Formula	Symmetry	Case	Method	Result
C₂GeSi₇	R3m	-3% biaxial strain in the (0001) plane, other dimensions held	PET-MAD-S 1.6 (machine-learned potential)	E(ε) − E(0) 22.42 meV per atom; average in-plane stress (σ_xx + σ_yy)/2 (tensile > 0) -7.704 GPa
TaRh2	Cmmm	+0.8% biaxial strain in the (001) plane	PET-OMAD-S (machine-learned potential)	E(ε) − E(0) 2.200 meV per atom; average in-plane stress (σ_xx + σ_yy)/2 (tensile > 0) 2.968 GPa
aluminium selenide	Cc	-2% biaxial strain in the (001) plane	PET-MAD-S 1.6 (machine-learned potential)	E(ε) − E(0) 5.071 meV per atom; average in-plane stress (σ_xx + σ_yy)/2 (tensile > 0) -1.690 GPa
rhombohedral indium sesquioxide	-	+0.75% biaxial strain in the (11-20) plane	LDA	E(ε) − E(0) 1.090 meV per atom; average in-plane stress (σ_xx + σ_yy)/2 (tensile > 0) 1.800 GPa
gamma-caesium lead iodide	Pnma	-0.8% uniaxial strain along [100]	r2SCAN+rVV10	E(ε) − E(0) 0.112 meV per atom; σ (uniaxial, tension positive) -0.102 GPa
LiSTl	P3m1	+3.38% shear strain between [0001] and [1-100]	r²SCAN	E(ε) − E(0) 0.248 meV per atom; τ_shear 0.090 GPa
Al₂As₃Ga	P3m1	+2% biaxial strain in the (10-10) plane, other dimensions held	r²SCAN	E(ε) − E(0) 9.970 meV per atom; average in-plane stress (σ_xx + σ_yy)/2 (tensile > 0) 3.396 GPa
AlN₂Y	P3m1	+3% uniaxial strain along [1-100]	LDA	E(ε) − E(0) 4.736 meV per atom; σ (uniaxial, tension positive) 3.605 GPa
BeHgS₂	Cm	+0.75% biaxial strain in the (001) plane	PBEsol	E(ε) − E(0) 0.696 meV per atom; average in-plane stress (σ_xx + σ_yy)/2 (tensile > 0) 0.782 GPa
MgO₂Zn	Cmmm	-0.75% biaxial strain in the (001) plane	MS1	E(ε) − E(0) 0.159 meV per atom; average in-plane stress (σ_xx + σ_yy)/2 (tensile > 0) -0.950 GPa
BSi2As	I-42d	+1% biaxial strain in the (100) plane	SOGGA	E(ε) − E(0) 2.111 meV per atom; average in-plane stress (σ_xx + σ_yy)/2 (tensile > 0) 2.074 GPa
AuLaSn	P6₃mc	+2% biaxial strain in the (0001) plane	HSE06	E(ε) − E(0) 9.397 meV per atom; average in-plane stress (σ_xx + σ_yy)/2 (tensile > 0) 2.868 GPa